Calculated properties

diamond cubic silicon, oxygen-nitrogen pair (Oᵢ–Nᵢ), charge 0, spin 1/2, about Cs symmetry, nucleus: Si with 4 Si at 2.37 to 2.43 Å, 3.3 Å from the atom with the most spin / r²SCAN on HSE06 geometries (remark: this charge is never the stable one) / net spin on the atom (in its Voronoi cell) 0.038 electrons
4H-silicon carbide [P6₃mc], copper-for-silicon substitution (CuSi), 4H polytype, charge +1, spin 1, on the hexagonal site of Si, about C1 symmetry, nucleus: Si with 4 C at 1.86 to 1.89 Å, 1.86 Å from the atom with the most spin / r²SCAN on HSE06 geometries / net spin on the atom (in its Voronoi cell) 0.009 electrons
monoclinic hafnia, sulfur-for-oxygen substitution (SO), charge +3, spin 1/2, on the O site with 3 Hf at a mean 2.08 Å, about C1 symmetry, nucleus: S with 2 O at 1.70 to 1.98 Å and 3 Hf at 2.49 to 2.84 Å, part of the defect and with the most spin / r²SCAN on HSE06 geometries (remark: this charge is never the stable one) / net spin on the atom (in its Voronoi cell) 0.479 electrons